First-principles data

crystal; space group; system; theory; result; experimental value
AgCuAl2; #99; lattice fixed to that of AgCuIn2; LDA; near-Fermi-level density of states (DOS, window half-width ≈ 0.2 eV) 0.426 states/eV per atom; -
Mo; -; -; PBE; bulk elastic modulus 260 GPa; bulk modulus = 272.5 GPa (bcc)
calcite-type InBO3; -; (10-10)-plane biaxial strain: -4.5%, cell clamped out of plane; HSE06@PBE; calculated electronic band gap 5.44 eV; unstrained InBO3 (calcite type, R-3c): band gap = 5.3 eV (powder)
HfZrB2; #123; lattice fixed to that of HfZrC2; PBE; "near-Fermi-level density of states (DOS, window half-width ≈ 0.2 eV) 0.509 states/eV per atom; Fermi velocity averaged over the Fermi surface 6.937 10⁵ m/s"; -